Simulation summary

According to RPBE ΔSCF on r²SCAN+rVV10 geometries, a surface Ni atom (bonded to 3 Si, and to N of the adsorbate; level with the adsorbate-free surface's top heavy atom) beside reacted NO (split into N (on Ni and Si) and O (on Si)) on bare (010) surface of NiSi (space group Pnma, b < a and b < c) (coverage 0.89 per nm²) (remark: its lab check passed, but had no case like this; the thin slab distorts; the surface is metastable, as it has a lower form; its calibration, in a metal, may not carry over; other products may be lower) has a Ni 2p3/2 core-level binding energy (CLBE, Fermi-level reference, aligned to one measured peak) of 852.61 eV.